Calculated properties

At the HISS level, a Si vacancy with added H near the interface of SiO2 on the polar faces of 4H-SiC (0.7 Å deep in 4H-SiC, interface 1, Si-face (0001) 4H-SiC/SiO2) (remark: one site in one model; not checked against measurements) shows an energy released on binding a free H atom, with the defect in charge state -2 both before and after of 4.43 eV, an energy released on binding a free H atom, with the defect in charge state -3 both before and after of 4.52 eV and an energy released on binding a free H atom with the Fermi level at the bottom of the 4H-SiC conduction band of 4.52 eV.
At the hybrid DFT (HSE06) level, lanthanum substituting for aluminum together with added hydrogen near the amorphous Al2O3/amorphous InGaZnO4 interface (1.1 Å deep in a-Al2O3, measured from interface 1) (remark: one site in one model; includes a wider rearrangement of the stack; not checked against measurements) shows a H binding energy with E_F at the valence band edge of a-InGaZnO4 (free-atom reference, positive = bound) of 5.68 eV, an E_b(H) at E_F = midgap of a-InGaZnO4 (vs. free H atom, E_b > 0 means bound) of 4.37 eV and a binding energy E_b referenced to an isolated H atom, positive for a bound state, for the Fermi level at the conduction band minimum of amorphous InGaZnO4 of 3.06 eV.